Calculated properties

When Ru_Ga in wurtzite gallium nitride (charge 0, spin 1/2, about Cs symmetry, nucleus: Ga with 4 N at 1.94 to 1.95 Å, 3.24 Å from the atom with the most spin, mean of 2 alike) is calculated with DD-PBE0 on HSE06 geometries (remark: the isotropic part lacks core polarization), the Fermi contact term for ⁶⁹Ga is 60.1 MHz and the anisotropic part (A∥ − a_iso)/2 of the ⁶⁹Ga hyperfine interaction is 2.30 MHz.
When polar orthorhombic (Pca21) HfO2 with Ho on 6.25% of the cation sites and compensating vacancies on 1.56% of the O sites (zero external stress, single Hf30Ho2O63 SQS cell, concerted ferroelectric switching by O migration across the cation layers via Pbcm) is calculated with DFT-LDA (remark: not checked against measurements), the ferroelectric switching barrier is 161.9 meV per formula unit, the total energy change on polarization reversal with the dopant configuration frozen is 2.8 meV per formula unit and the spontaneous polarization P_s (half the switched charge along c) is 66.8 μC/cm2.
We ran transition-state theory with Eckart tunneling on r2SCAN-D4//ωB97X-D3(BJ) on O + Ga(C2H5)3 → OH + Ga(C2H4)(C2H5)2 (abstraction, gas phase) (remark: in ωB97M-V at 300 °C it's limited by collisions, so only an upper bound; overstated, as the saddle lies below the reactants; the pair may be trapped as a complex) and found that its common logarithm of the high-pressure limiting rate coefficient in cm³ molecule⁻¹ s⁻¹ at 100 °C is -9.2, its common logarithm of the high-pressure limiting rate coefficient in cm³ molecule⁻¹ s⁻¹ at 200 °C is -9.2, its common logarithm of the high-pressure limiting rate coefficient in cm³ molecule⁻¹ s⁻¹ at 300 °C is -9.1 and its common logarithm of the high-pressure limiting rate coefficient in cm³ molecule⁻¹ s⁻¹ at 400 °C is -9.1.
When Cl–H bond scission of HCl* to Cl* + H* over the Al/Ru termination of RuAl(110) is calculated with harmonic transition-state theory on r2SCAN+rVV10//rev-vdW-DF2 (remark: the same calculation in rev-vdW-DF2 missed its lab check on barriers; the saddle is mainly another motion than the bond's breaking; the slab's lower magnetic state isn't used), the log10 of the forward rate coefficient in s⁻¹ at 200 °C is 12.8, the log10 of the forward rate coefficient in s⁻¹ at 300 °C is 12.8, the log10 of the forward rate coefficient in s⁻¹ at 400 °C is 12.8, the base-10 logarithm of the per-site reverse rate constant in s⁻¹ at 300 °C and unit coverages is -2.4 and the log10 of the reaction probability per incident gas molecule at 300 °C is 0.0.
We ran HSE06 on r2SCAN geometries on an O atom (bonded to 3 In and 1 Ga; 2.71 Å from the defect) at an O vacancy holding two H (charge +2; as one H on metal and a hydroxyl; the missing O was bonded to 4 In; nearest metals In at 2.2 Å, In at 2.2 Å, In at 2.2 Å, In at 2.7 Å and In at 3.8 Å) in amorphous In-Ga oxide (In:Ga = 3:1) (remark: such values missed their lab check; a learned potential made the glass) and found that its nuclear quadrupole coupling constant C_Q of ¹⁷O is 2.80 MHz.
When the reaction Ti(N(CH3)2)3(Cp)* + H* → Ti(N(CH3)2)2(Cp)* + HN(CH3)2* on Si/Ti-terminated C54-TiSi2(131) (axes a < b < c) is calculated with rev-vdW-DF2 (remark: this method missed its lab check; an adsorbate's ring lies on the surface, and has nearly left its metal; only an estimate, as no saddle converged), the activation barrier with respect to the separately adsorbed reactants is 1.01 eV.
When HCHO* → CH2* + O* on Ru(0001) already carrying 2.9 × 10¹⁴ CH2CHCH2/cm² (cell cross-section 1.02 nm^2) is calculated with RPBE//rev-vdW-DF2, the intrinsic activation energy of the surface step, from the adsorbed reactant is 0.75 eV, the transition-state energy relative to the separately adsorbed products is 1.74 eV and the ΔΔE_TS (covered − clean, each vs. gas phase) is 0.07 eV.
When rhodium (Rh) (Fm-3m, no. 225) (uniaxial tension along [111] superimposed on a constant hydrostatic pressure of 4 GPa, other stress components relaxed, stress and strain relative to the hydrostatic state) is calculated with r2SCAN meta-GGA (remark: run without spin, though a magnetic state lies lower at the highest stress; past the first instability in r2SCAN), the enthalpy change ΔH at a tensile strain of 10% is 164.3 meV/atom, the enthalpy change ΔH at a tensile strain of 12.5% is 238.6 meV/atom, the enthalpy change ΔH at a tensile strain of 15% is 318.8 meV/atom, the enthalpy change ΔH at a tensile strain of 17.5% is 402.6 meV/atom, the enthalpy change ΔH at a tensile strain of 20% is 488.4 meV/atom and the enthalpy change ΔH at a tensile strain of 22.5% is 574.6 meV/atom.
We ran HSE06 hybrid DFT on H_i in a-InGaSnZnO (In:Ga:Sn:Zn = 2:1:1:2) (mean value over samples) (remark: a learned potential made the glass; not checked against measurements; the RPA puts such levels lower in energy) and found that its charge transition level ε(+1/-1) below the CBM using the lowest-energy site of each charge state (-1 state restricted to the hydride) is -1.11 eV.
We ran r2SCAN+rVV10 on rescaled rev-vdW-DF2 geometries on one Zr atom filling a monovacancy 5.2 Å beneath the Mo(111) surface (remark: the same calculation in rev-vdW-DF2 missed its lab check on pure metals) and found that its formation energy of substitutional Zr on the Mo site (referenced to the elemental solids) is 0.15 eV.
We ran transition-state theory with Eckart tunneling on ωB97M-V//ωB97X-D3(BJ) on the gas-phase proton-transfer reaction Si(CH3)3(NH2) + NH3 → Si(CH3)2(NH2)2 + CH4 (remark: this method missed its lab check on rates) and found that its common logarithm of the high-pressure limiting rate coefficient in cm³ molecule⁻¹ s⁻¹ at 100 °C is -41.2, its common logarithm of the high-pressure limiting rate coefficient in cm³ molecule⁻¹ s⁻¹ at 200 °C is -35.4, its common logarithm of the high-pressure limiting rate coefficient in cm³ molecule⁻¹ s⁻¹ at 300 °C is -31.7 and its common logarithm of the high-pressure limiting rate coefficient in cm³ molecule⁻¹ s⁻¹ at 400 °C is -29.0.
We ran PBEsol on HSE06 geometries on a nearest-neighbor Li_i–Pt_Si pair in silicon-I (charge -1, spin 1, about Cs symmetry, nucleus: Si with 1 Pt at 2.33 Å, 3 Si at 2.34 to 2.35 Å and 1 Li at 2.63 Å, 2.33 Å from the atom with the most spin) (remark: the ground state is unsure; sensitive to the k-mesh; rough, as it's sensitive to the k-mesh; the isotropic part lacks core polarization) and found that its ²⁹Si isotropic hyperfine coupling constant is 0.71 MHz and its ²⁹Si anisotropic hyperfine parameter b (with A∥ = a + 2b) is -3.84 MHz.
We ran B2GP-PLYP-D3(BJ)//ωB97X-D3(BJ) on the gas-phase dissociation Sc(NH2)(OiPr)2 → Sc(NH2)(OiPr) + OiPr (remark: not checked against measurements) and found that its BDE at 0 K is 5.17 eV.
When the uptake of one C7H6O3 by aqueous [MoO3(OH)]⁻ to form [MoO2(C7H4O3)(OH)(H2O)]⁻ (ligand, in any protonation state: salicylate) is calculated with ωB97M-V/C-PCM//B3LYP-D4 with no outer waters (remark: not checked against measurements, and ωB97M-V/SMD's mean absolute error on binding constants is 9.3 log units), the logarithm of the equilibrium constant (log_10 K) at 25 °C is -0.3.
We ran r2SCAN on r2SCAN+rVV10 geometries on a Hf atom (bonded to 4 N, and to 2 Al of the surface) of intact adsorbed Hf(NEtMe)4 on bare (111)-oriented aluminum surface (adsorbate coverage of 0.69 per nm²) and found that its ground-state q_Bader(Hf) is 2.17 e, its atoms-in-molecules (AIM) charge on Hf with the core vacancy present and its charge counted is 1.79 e and its adsorbate's uptake of Bader electrons in response to core ionisation (overstates the charge transfer) is 1.10.
When an In atom (bonded to 6 O; to 5 O without the defect; 3.04 Å from the defect) at an O vacancy (charge +2; the missing O was bonded to 2 Ga and 1 Zn; nearest metals Zn at 2.0 Å, Ga at 2.3 Å, Ga at 2.6 Å, In at 3.0 Å and Ga at 3.7 Å) in a-In–Ga–Zn–O with cation ratio In:Ga:Zn = 1:4:1 is calculated with r2SCAN meta-GGA (remark: such values missed their lab check, which had only other elements; a learned potential made the glass; includes a lasting rearrangement of the glass), the nuclear quadrupole interaction constant C_Q(¹¹⁵In) is -345 MHz and the quadrupolar asymmetry is 0.46.